First-principles data

Formula; Space group; Functional; Result
monoclinic HgHfS3; C2/m; HSE; calculated band gap 1.8 eV
KAlAsH; P3m1; r²SCAN; formation energy -0.6 eV per atom
BiTaO4; P2/c; r²SCAN+rVV10; magnetic moment 0.0 μB per atom
Heusler DyCu2In; -; PBEsol, Reuss's bound at 300 K; Reuss bulk modulus at 300 K by PBEsol 93.8 GPa
rock-salt lutetium monoselenide; -; GGA-PBEsol; rise of the phonon-limited resistivity with temperature at 300 K 0.34 % per K
tetragonal Li2HgSnSe4; I-42m; r²SCAN+rVV10; formation energy -0.8 eV per atom
orthorhombic LiMg4Au5Ge5; Imm2; r²SCAN; "least plasma energy over polarisations 5.83 eV; share of sunlight that a flat surface absorbs 32 %; plasmonic quality −ε1/ε2 at 633 nm 1.79; reflectance at 633 nm 76 %; transmittance of daylight through a film 10 nm thick 63 %; contrast of the reflectance between polarisations at 633 nm 1 points"
orthorhombic BaInGe5; Cmc21; r²SCAN+rVV10; calculated band gap 0.0 eV